First-principles data

## tetragonal Pd3CuZn2 in P4/mmm
LDA results
calculated band gap Eg: 0.00 eV

## tetragonal BaRuAs in P4/nmm
r2SCAN+D3(BJ) results
calculated band gap Eg: 0.00 eV

## orthorhombic Hf2TiSiO8 in Cmm2
mBJ results
calculated band gap Eg: 3.24 eV

## cubic TiAl3Co4 in Im-3m
PBEsol+DMFT results
calculated band gap Eg: 0.00 eV

## orthorhombic LaPd4Au in Cmmm, on the lattice of LaPd4Cu
HSE12s+SOC results
calculated band gap Eg: 0.00 eV

## tetragonal Y2SiMoO8 in I-4, +2.4% biaxial strain in the (001) plane, other dimensions held
HISS+SOC results
calculated band gap Eg: 4.26 eV

## Ag2GaBSe4 in I-4, on the lattice of Ag2InBSe4
PBEsol results
calculated band gap Eg: 0.53 eV

## Ir5Cd in P4/mmm
PBEsol results
calculated band gap Eg: 0.00 eV